ZrN (P6$_3$/mmc), +0.75% [11$\bar{2}$0] uniaxial strain; AM05; theoretical band gap 0.00 eV; vs measured: unstrained ZrN (phase not stated): band gap = 0 eV (metallic, no gap)
elpasolite K$_2$NaAlF$_6$, -1.5% biaxial strain parallel to (111); HSE06@PBE; theoretical band gap 9.52 eV
eta2-AlCu (C2/m), +1.2% biaxial strain in the (001) plane; rev-vdW-DF2; theoretical band gap 0.00 eV; vs measured: unstrained AlCu (C2/m): band gap = 0 eV (metallic, no gap)
ScSi$_2$VO$_8$ (I$\bar{4}$m2); PBEsol0; theoretical band gap 3.06 eV